Formula	Symmetry	Case	measured	Method	Remark	Result
BaTiO3	Pm-3m	at 12 GPa	BaTiO3 (Pm-3m) at ambient pressure: band gap = 3.41 eV (thermal gap from high-temperature equilibrium conductivity (above 600 C), conductivity minimum vs PO2)	r2SCAN	-	computed band gap 2.3 eV
PtF4	No. 109	uniaxial strain ε = +0.75% along [110]	-	BLYP	doubtful: the cells may differ in a second way, such as a distortion that only some of them made, so their differences needn't come from the stated change	mean electron effective mass 4.47 m_e
Al5GaN5As	No. 1	-	-	PET-OMAD-S+D3(BJ) (machine-learned potential)	-	formation energy -1.0 eV/atom
cubic SrSnO3	No. 221	+1.5% isotropic strain within the (111) plane	-	LDA (VWN)	-	mean electron effective mass 0.18 m_e
Hg3Zn3Se4Te2	No. 156	-	-	M08-SO	-	computed smallest direct gap 1.433 eV
orthorhombic BeSiN2	-	uniaxial strain ε = -1.6% along [010]	-	r2SCAN	-	computed smallest direct gap 5.934 eV
HfTi3WC5	No. 160	-	-	vdW-DF-C09	-	formation energy -0.8 eV/atom
Rb3VTe4	No. 217	-	-	PET-OMAD-S (machine-learned potential)	-	volume 40 Å³/atom
SnI3Br	No. 31	-	-	r2SCAN+D3(BJ)	-	density 4.285 g/cm³; mean distance to the nearest neighbour 2.596 Å; lattice constant a 8.772 Å; lattice constant b 7.188 Å; lattice constant c 7.121 Å; mean distance from the I site to its first shell of neighbours 2.676 Å
TiNb2Mo4	No. 160	-	-	PET-OMAD-S (machine-learned potential)	-	volume 16 Å³/atom
SnSi2	No. 53	-	-	r2SCAN	-	longest distance from Sn to its first shell of neighbours 2.801 Å
LuScO3	No. 161	-	-	r2SCAN	-	shear modulus (Hill average) 82.10 GPa; Young's modulus (Hill average) 212.3 GPa; elastic constant C11 315.6 GPa; elastic constant C12 151.2 GPa; elastic constant C13 106.3 GPa; elastic constant C33 221.6 GPa
C4H12Br4FeP	No. 216	+1% isotropic strain within the (001) plane	-	DSH	-	computed band gap 6.0 eV
Ta2TiSi3C6	No. 156	+3% biaxial (11-20) strain at constant perpendicular cell length	-	PBEsol	doubtful: the average over energy may be far from the value at the Fermi level itself, and can even change the other way	density of states within about 0.4 eV of the Fermi level 0.317 states/eV per atom
HfCuGa2	No. 63	-	-	HSE06	-	computed band gap 0.0 eV
Na3BrI2	No. 1	ordered P1 structure with 50% unlike-atom pairs	-	PBEsol	-	density 2.755 g/cm³; mean distance to the nearest neighbour 2.914 Å; lattice constant a 8.366 Å; lattice constant b 8.391 Å; lattice constant c 8.426 Å